Computed values

* HfZrInAl (P4mm), neutral Hf interstitial, 32-atom cell: PBEsol density of states within about 0.4 eV of the Fermi level 0.674 states/eV per atom
* Mg₂Sc₂Zr (Fmmm): mBEEF density of states within about 0.4 eV of the Fermi level 0.828 states/eV per atom
* CuH6N2Br (C2/c), Zn substituting for Cu, 1 in 4: HSE06+D3(BJ) (remark: doubtful: it includes the strain energy of another functional's geometry) substitution energy 1.60 eV
* (100)-oriented Zr₄CoPt surface (I422), slab thickness = 6.5 Å: LDA work function 2.65 eV
* (110)-oriented MnFeAl₂ surface (Cmcm), slab thickness = 12.2 Å: PBEsol work function 4.67 eV
* Mg₂RuPt₉ (P4/mmm), Bᵢ× defect, 24-atom supercell, elemental reference states: SCAN (remark: doubtful: it includes the strain energy of another functional's geometry) formation energy -0.18 eV
* Sr2Ag2Ge (C2/c): r2SCAN volume 25.8 Å³/atom
* Y₂OsNiSi₄ (Pm): PBEsol+DMFT largest lasting moment of a d shell in the paramagnet 0.040 μB, largest instantaneous moment of a d shell 0.970 μB, mass enhancement of the quasiparticles 1.024
* Ni5Ga4Al (P4/mmm), (110) surface, 6.1 Å film: r2SCAN work function 4.82 eV
* WAl₁₂ (Im3̄), Pb_Al defect, 1 in every 24 substituted: r2SCAN+SOC density of states within about 0.4 eV of the Fermi level 0.300 states/eV per atom
* MgNi2In, (10-10) film, about 11 Å thick (on the ordered crystal's own axes), with Ga for the outermost In: PBEsol density of states within about 0.2 eV of the Fermi level 0.734 states/eV per atom
* InGaO₃ II, Te_In defect, 1 in every 6 substituted: r2SCAN lattice constant a 3.357 Å, lattice constant c 12.12 Å, mean distance from the doped site to its 6 nearest neighbours 2.202 Å, change in volume per atom 2.088 %
* (101)-oriented Cs₂TeCl₄I₂ surface (I4/mmm), slab thickness = 12.5 Å: optPBE-vdW ionization energy 5.98 eV
* AgInTe2 (I-42d), Sb substituting for In, 1 in 10: mBEEF (remark: doubtful: it includes the strain energy of another functional's geometry) substitution energy 1.57 eV
* (110)-oriented Fr₂Se surface (Fm3̄m), slab thickness = 14.9 Å: GAM surface energy 0.17 J/m2
* (110)-oriented NbW₂Ge₂Si₄ surface (I4mm), slab thickness = 4.6 Å: HISS density of states within about 0.2 eV of the Fermi level 0.412 states/eV per atom